r²SCAN+D3(BJ)-ATM predicts that RbZnInBr6 (space group P312) has a m$_h$* (harmonic average over directions) of 1.484 m₀.